Simulation summary

| compound | symmetry | system | theory | remark | result |
|---|---|---|---|---|---|
| rearranged model of amorphous InGaZnO4 with OH termination in which chlorine replaces 3.4 OH groups per square nanometer | - | reaction OH(surface) + HCl(g) → Cl(surface) + H2O(g), A = 1.16 nm² per surface cell | HSE06//r2SCAN+rVV10 | not checked against measurements; a rebuilt layer, which a real surface needn't reach; one patch of a glass that a learned potential made | average ΔE of reaction over the coverage range from zero to the present coverage -0.70 eV; average reaction energy from 1.7 per nm² to this coverage -0.58 eV |
| bare (110) face of tungsten | - | reaction Mo(NtBu)2(NMe2)2 → Mo(NtBu)2(NMe2)* + NMe2* (Mo(NtBu)2(NMe2)2 = bis(tert-butylimido)bis(dimethylamido)molybdenum) at a full inhibitor layer of ethanol (bound by EtOH → C2H5O* + ½ H2; 6.7 per nm²), less one molecule per cell,, 10 Pa gas pressure, 1.48 nm² cell | transition-state theory on optB88-vdW//r2SCAN+rVV10 | not checked against measurements; a product has no bond to the surface, and might desorb; its electronic state is in doubt; the reference layer relaxed to a lower form; with estimated vibrations | decadic logarithm of the reverse reaction rate constant, k in s⁻¹, at 250 °C -1.4 |
| the gas-phase reaction WF2(OH)4 → WF(OH)4 + F | - | - | ωB97M-V//PBE0-D3(BJ) | - | enthalpy of bond dissociation at 298 K 439.7 kJ/mol; Δ_rG (298 K, 1 bar) 401 kJ/mol; Δ_rG (500 K, 1 bar) 375 kJ/mol; Δ_rG (700 K, 1 bar) 350 kJ/mol |
| gaseous SeOF4⁺ | - | doublet, cation of: tetrafluorooxoselenium | ωB97X-D3(BJ) | - | Hirshfeld atomic charge of Se 0.94 e; Hirshfeld atomic charge of O 0.09 e; algebraically smallest Hirshfeld charge of an individual fluorine atom -0.03 e; most positive F net atomic charge by Hirshfeld partitioning 0.02 e; Hirshfeld spin population on the Se atom 0.02; Hirshfeld spin population on the O atom 0.91 |
| ZrCl4 + SiH(CH3)3 → ZrHCl3 + SiCl(CH3)3 TS (ligand exchange, gas phase) | - | on the singlet surface | ωB97X-D3(BJ) | - | breaking Zr–Cl bond length 2.51 angstrom; Mayer bond index of the breaking Zr···Cl bond 0.62; breaking Si–H bond length 1.76 angstrom; Mayer bond index of the breaking Si···H bond 0.35; length of the forming Zr–H bond 1.88 angstrom; MBO of the forming Zr–H bond 0.56 |
| the gas-phase dissociative ionization e⁻ + HiPr-fmd → CH3CHNHCHNCH(CH3)2⁺ + CH3 + 2 e⁻ | - | parent molecule: N,N'-diisopropylformamidine | r2SCAN-D4//ωB97X-D3(BJ) | - | thermochemical threshold at 0 K 8.94 eV |
| β-Si3N4(0001) with 6.0 NH2 and 6.0 NH per nm² | - | band of the Si-N stretch of NH2 bonded to Si (mixed with the bend of CH bonded to two C and Hf; motion of the slab's own bonds; one mode per cell) at the reacting site after the step N-H* + Hf(MeCp)2Me(OMe) → N-Hf(MeCp)2(OMe)* + CH4, 1.5 nm² cell | rev-vdW-DF2 | not checked against measurements; the product may have lower forms | infrared band strength per cell for out-of-plane polarisation 0.0 km/mol |
| aqueous oxidation of the Si-Si bond of SiF-Si at a corner of a ten-atom cage cut from silicon and capped with H, as on a (111) face (a cluster model of silicon) by peracetic acid | - | 3 additional explicit water molecules, 1 M etchant, stepwise oxidation | r2SCAN-D4/SMD//B3LYP-D4 | this method missed its lab check; the change with temperature is unreliable | log10 of the Eyring rate constant per bond (s⁻¹) at 80 °C and 1 M etchant 2.0 |
| Si(110) surface with all other sites capped by H | - | band of the symmetric Si-H stretch of SiH3 bonded to Ge (one mode per cell) at the reacting site before the step SiH3* → SiH* + H2(g) (at two bonded surface atoms (Ge-SiH3 and Ge-H)), A_cell = 1.3 nm² | PBEsol | - | bond length averaged over the stretching bonds 1.501 angstrom |
| cubic NiSi2 | Fm-3m, No. 225 | unsupported (111) film with a thickness of 0.62 nm, made, atomic layers: 6, termination: Si on Ni (both surfaces), as-cut outer layer spacing: 0.78 Å, adsorbate: O (ordered, top surface), coverage: 8 atoms/nm² | RPBE on rescaled r2SCAN geometries | not checked against measurements | energy of adsorption per oxygen atom from 1/2 O2, negative when bound, neglecting zero-point vibrations -2.12 eV |
| amorphous SiO2 with 4.1 OH per nm² | - | reaction O-H* + MoF6 → O-MoF5* + HF at a full inhibitor layer of trimethoxy(propyl)silane (bound by Si(nPr)(OMe)3 + H* → SiC5H13O2* + CH4O; 2.8 per nm²), less one molecule per cell,, 1.45 nm² cell, gas at 10 Pa | transition-state theory on r2SCAN+rVV10 | not checked against measurements; one patch of a glass that a learned potential made; the slab has a lower form; with estimated vibrations | Arrhenius parameter E_a for the rate constant from the adsorbed state at 400 °C 0.83 eV; log10 of the forward prefactor in s⁻¹ at 400 °C, with the adsorbed state as the initial state 11.1; log10[k(400 °C)/s⁻¹] for the adsorbed precursor state reacting 4.9; decadic logarithm of the reverse reaction rate constant, k in s⁻¹, at 400 °C 9.4; log10 γ (γ = reaction probability per collision) at 400 °C -7.2 |
| interstitial H near the interface of pseudomorphic Si0.75Ge0.25 on Si(001) | - | 1.3 Å into the Si from interface 1, bonded to 2 Si at charge +1, bonded to 1 Si at charge -1 | r²SCAN | one site in one model; a metastable level in HSE06; the same calculation in HSE06 missed its lab check | Fermi level position above the Si0.75Ge0.25 VBM where the stable charge state changes between +1 and 0 0.37 eV; Fermi level position above the Si0.75Ge0.25 VBM where the stable charge state changes between 0 and -1 0.24 eV |
| tetragonal Lu2Au2In | P4/mbm, No. 127 | cell and coordinates from the r²SCAN meta-GGA | r²SCAN | - | ρ₀λ product along a (constant mean free path approximation) 26.0 ×10⁻¹⁶ Ω m²; resistivity–mean free path product for transport along c, constant-λ approximation 8.89 ×10⁻¹⁶ Ω m²; ρ·λ (constant-MFP model, with ρ taken as 3/Tr σ) 15.8 ×10⁻¹⁶ Ω m² |
| porous organosilica glass (SiCOH) with Me/Si = 2/3 (simulation cell: Si27C18O45H54) | - | one H2O molecule, single-cell bottleneck, center-to-nearest-atom distance 2.4 Å in the pristine glass, closest gas–glass approach 2.32 Å between H and H | r2SCAN+rVV10 | this method missed its lab check on average over such films; the glass is a bond-switching model; one of the path's saddles is unconfirmed, so the barrier may be too low; a lower path may be missing | permeation energy barrier ΔE_perm (top of the easiest pathway through the glass, with the free gas as zero) -0.20 eV; diffusion barrier (highest point on the lowest-barrier path through the glass, relative to the lowest-energy site) 0.31 eV; zero-point contribution to the permeation barrier 0.04 eV |
| scandium–lanthanum neutral-atom pair in isolation | - | lowest unrestricted SCF solution located | scalar-relativistic r2SCAN | - | ⟨S²⟩ at 1.3 Å 6.02; ⟨S²⟩ at 1.4 Å 6.01; ⟨S²⟩ at 1.5 Å 6.01; ⟨S²⟩ at 1.6 Å 6.01; ⟨S²⟩ at 1.8 Å 6.02; ⟨S²⟩ at 2 Å 0.00 |
| C vacancy near the interface of SiO2 on 4H-SiC(1-100) | - | 4H-SiC side of interface 1, depth 5.6 Å, site with 4 Si neighbors | HSE06 | one site in one model | net magnetic moment (spin only) in charge state +1 1 Bohr magnetons; smallest Si-Si interatomic distance across the vacant site (charge state +1) 2.90 angstrom; Hirshfeld spin population of the most spin-polarized atom, Si, charge state +1 0.28 Bohr magnetons |
| clean C54 TiSi2(001) surface | - | surface Ti atom (bonded to H and 7 Si, and to C and Al of the adsorbate; 0.1 Å above the adsorbate-free surface's top heavy atom) beside intact adsorbed AlMe3, coverage = 0.64/nm2 | PBEsol ΔSCF on r2SCAN+rVV10 geometries | its lab check passed, but had no case like this; the thin slab distorts; the surface is metastable, as it has a lower form; a bond of the surface opens | XPS chemical shift of Ti 2p3/2 from the substrate component 0.51 eV |
| CH2CHC(ads) → CH2CC(ads) + H(ads) on the Ir(211) surface | - | - | harmonic transition-state theory on RPBE//rev-vdW-DF2 | - | log10 k_f(200 °C) in s⁻¹ 9.7; log10 k_f(300 °C) in s⁻¹ 10.3; log10 k_f(400 °C) in s⁻¹ 10.7; log10 of the backward rate constant in site⁻¹ s⁻¹ at 300 °C and unit coverages 5.9 |
| isolated antimony adatom on an unsupported 2H-MoTe2 monolayer | - | - | HSE06 | such sites, shapes and spins missed their lab check | total spin magnetisation (q = +1) 2 Bohr magnetons; nearest-neighbour Sb–Te distance in charge state +1 2.78 angstrom; vertical height of Sb above the outermost atomic layer of the monolayer, charge state +1 2.61 angstrom; Bader partial charge on the Sb atom, cell charge +1 0.35 e; nearest-neighbour Sb–Te distance in charge state 0 2.71 angstrom; vertical height of Sb above the outermost atomic layer of the monolayer, charge state 0 2.59 angstrom |
| oxygen vacancy in amorphous Ga–Zn–O (Ga:Zn = 5:1) | - | 174-atom model no. 2, E_F = E_CBM, chemical potential from ½O2 | DD-PBE0 | a learned potential made the glass; not checked against measurements | formation plus migration energy for long-range diffusion, from the lowest-energy site, charge state +2 6.39 eV |
| cubic Mo | Im-3m, No. 229 | substitutional Ca (Ca(Mo)) | r2SCAN + defect scattering theory | - | residual resistivity increase per at.% of defects, dilute limit 3.94 μΩ cm per at.% |
| amorphous indium gallium zinc oxide with an atomic ratio of In:Ga:Zn = 1:4:1 | - | O atom (bonded to 1 In and 3 Ga; 2.82 Å from the defect) at an O vacancy holding two H (charge 0; as two H on metals; the missing O was bonded to 1 In and 2 Ga; nearest metals Ga at 2.1 Å, Ga at 2.4 Å, In at 2.5 Å, Ga at 2.9 Å and Ga at 3.3 Å) | HSE06 on r2SCAN geometries | such values missed their lab check; a learned potential made the glass; the sign means little, as η is near 1 | C_Q (e²qQ/h) of ¹⁷O 2.61 MHz |
| arsenic–cesium neutral-atom pair in isolation | - | lowest unrestricted SCF solution located | scalar-relativistic r2SCAN | - | ⟨S²⟩ at 0.7 Å 6.01; ⟨S²⟩ at 0.8 Å 0.00; ⟨S²⟩ at 0.9 Å 0.00; ⟨S²⟩ at 1 Å 0.00; ⟨S²⟩ at 1.1 Å 0.00; ⟨S²⟩ at 1.2 Å 0.00 |
| SiF2 adsorbed on Si-terminated PtSi(011) (axes b < a < c) | - | - | rev-vdW-DF2 | this method missed its lab check | adsorption energy E_ads (negative = bound) -1.91 eV; ΔE_f (vs. HF(g), SiH4(g), H2(g)) -3.00 eV |
| (0001) surface of ruthenium with every fcc hollow occupied by one hydrogen atom | - | surface Ru atom (bonded to 2 H and 9 Ru, and to O of the adsorbate; level with the adsorbate-free surface's top heavy atom; one of 3 alike) beside reacted RuO4 (turned into HO4Ru (with H from the slab, on Ru)), coverage = 0.99/nm2 | r2SCAN+rVV10 | other products may be lower | Ru-H bond distance 1.89 angstrom; minimum bond distance r_min(Ru–Ru) 2.62 angstrom; longest Ru–Ru bond length 2.74 angstrom; d(Ru–O_ads) 2.16 angstrom |
| β-Ga2O3(010), hydroxylated, terminal OH 5.8 nm⁻², bridging OH 5.8 nm⁻² | - | reaction O-H* + Sn(tBu)(NMe2)3 → O-Sn(tBu)(NMe2)2* + HNMe2 (first ligand exchange), lateral cell area of 1.37 nm² | r2SCAN+rVV10 | other bonds change too | Sn–O distance for the bond formed in the reaction, in the product 1.97 angstrom |
| bilayer of a-HfO2 on top of a-Al2O3 | - | O atom (bonded to 1 Al at 1.81 Å and 4 Hf at 2.06 to 2.71 Å; 2.3 Å from the defect's centre; 0.5 Å into the amorphous HfO2 from the interface) at an O vacancy (charge -1; spin moment 1 μB; 1.7 Å into the amorphous HfO2 from the interface) in a stack | r2SCAN ΔSCF on HSE06 geometries | atoms' shifts narrowly missed their lab check; one small model of the interface; the mean of any spin-split line; includes a wider rearrangement of the stack | ΔE_B(O 1s) referenced to the average line position inside the a-HfO2 layer without the defect 0.36 eV |
| bcc Mo(110) / 7.1 N atoms per nm² / bcc W(110) junction | - | bottom-up layer order, up to 0.3% applied strain, close-packed rows parallel | LAK + Landauer transport | the same calculation in r2SCAN missed its lab check on sharp joins of pure metals; an idealized interface | resistance-area product 1.14 fΩ m²; 1 − T̄ for electrons incident from the lower Mo (T̄ = mean transmission probability) 61.1 %; average probability that an electron coming from the upper W is reflected 38.1 %; G/A (Landauer) 0.4334 ×10¹⁵ S/m² |
| clean TiO2 anatase (101) | - | ordered monolayer of the sulfonic acid C4H10O3S (R-SO3H → RSO3* + H*, R = butyl, H* on a surface anion), 3.45 molecules/nm², 2 per cell | BEEF-vdW on rev-vdW-DF2 geometries | this kind of calculation missed its lab check; such changes were mostly too negative | coating-induced vacuum level shift without band bending -0.90 eV |
| amorphous Al2O3 with 7.2 F atoms/nm² | - | O atom (bonded to C, and to Al of the surface) of intact adsorbed acetylacetone (enol), coverage = 0.90/nm2 | HSE06 ΔSCF on r2SCAN+rVV10 geometries | its lab check passed, but had no case like this; one small patch, and a learned potential made the glass; the surface is metastable, as it has a lower form | O 1s BE (vs. E_vac of the adsorbate-free surface, one-point calibration to experiment) 538.55 eV; XPS chemical shift of O 1s from the substrate component 0.83 eV |
| amorphous indium gallium zinc oxide with an atomic ratio of In:Ga:Zn = 10:1:1 | - | In atom (with a share of the trapped electrons; neighbours O at 2.12, 2.15 and 2.16 Å; nearest metal In at 2.87 Å; 1.53 Å from the defect) at an O vacancy (charge 0; the missing O was bonded to 3 In; nearest metals In at 1.5 Å, In at 1.9 Å, In at 2.6 Å, In at 3.0 Å and In at 3.5 Å) | HSE06 on r2SCAN geometries | such values missed their lab check, which had only other elements; a learned potential made the glass | C_Q(¹¹⁵In) -229 MHz; EFG tensor asymmetry 0.32 |
| CH3CH2CH2(ads) → CH3CHCH2(ads) + H(ads) on Al-terminated γ-TiAl(110) | - | - | rev-vdW-DF2 | not checked against measurements | Δ_rE for separately adsorbed species 0.02 eV |